(101) surface of α-cristobalite SiO2 with 4.9 Q³ silanols/nm², band of the bend of OH bonded to Si (mixed with the motion of the slab's own bonds; Si-O stretch of OH bonded to Si; the lower in wavenumber of 2 such; 2 modes per cell) at the reacting site before the step O-HfCl3* + MeNH2 → O-HfCl2(NHMe)* + HCl (earlier: HfCl4 binds at O-H and loses Cl as HCl), lateral cell size 1.6 nm² by PBEsol (remark: such values missed their lab check in r2SCAN+rVV10; less sure, as it couples to atoms that were held) => intensity-weighted band centre (harmonic) 847 cm^-1